1. tetragonal Cu₁₀Zn₈InSn in #139: r²SCAN (remark: doubtful: the k-mesh, or the interpolation on it, may be too coarse) a-axis lattice constant 4.266 angstrom, c-axis lattice parameter 29.43 angstrom
2. tetragonal Nb₃In in #123, (110) surface, 9.6 Å thick layer: PBEsol (remark: doubtful) electronic density of states near the Fermi level (within about 0.2 eV) 0.958 states/eV per atom
3. BaYAgSe3 in Cmcm, (110) surface, 12.1 Å film: r2SCAN+rVV10 surface energy γ 0.8 J m⁻²
4. trigonal NbMoCo₄ in #164: SevenNet-0 (machine-learned potential) formation energy -0.1 eV per atom
5. Nb₆Ni₇, (101̄1) surface slab, film thickness ~8 Å: HSE06 work function 4.2 eV
6. monoclinic Ni₅O₈ in #12, (100) surface, 4.5 Å thick layer: HSE06 (remark: not the ground state) calculated band gap 2.5 eV
7. Ag3Zn4Al4 in P-1, (100) surface, 4.7 Å film: r2SCAN+SOC (remark: doubtful: it includes the strain energy of another functional's geometry) surface energy γ 1.0 J m⁻²
8. monoclinic Zr₇CN₆ in #12, neutral V_Zr (site 1 of 4), 42-atom cell, μ_i = μ_i(pure element): r2SCAN+SOC (remark: doubtful: it includes the strain energy of another functional's geometry) defect formation enthalpy ΔH_f 3.1 eV
9. hexagonal La₃MnGaS₇ in #173: r²SCAN (remark: not the ground state) maximum local spin moment 4.404 Bohr magnetons
10. triclinic AgIn₆Au₅Sn₃ in #1: HSE06 electronic density of states near the Fermi level (within about 0.4 eV) 0.307 states/eV per atom
11. sphalerite-type CdTe, Si_Te, 6.25% Si doping: r²SCAN a-axis lattice constant 6.519 angstrom, ⟨d_NN⟩ (dopant site, 4-fold coordination) 2.560 angstrom, relative change in mean atomic volume -1.803 %
12. tetragonal Mg₅Zn₄Al₄ in #87, (101) surface, 7.6 Å thick layer: LDA (remark: doubtful) electronic density of states near the Fermi level (within about 0.2 eV) 0.413 states/eV per atom
13. ScPd2In7 in I4/mmm, neutral C interstitial, 30-atom cell, from the pure elements: HSE06 (remark: doubtful: it includes the strain energy of another functional's geometry) defect formation enthalpy ΔH_f 1.9 eV
14. Al5InGa2Sb4As4 in P1: PBEsol+D3(BJ) (remark: doubtful: it includes the strain energy of another functional's geometry) formation energy 0.0 eV per atom
15. Sr2Au4Al3Ge in P-4m2, As substituting for Ge, 1 in 4: PBEsol electronic density of states near the Fermi level (within about 0.4 eV) 0.426 states/eV per atom
16. monoclinic ThTlTe₂Br in #11, (100) surface, 9.1 Å thick layer: r2SCAN+SOC electron affinity 4.3 eV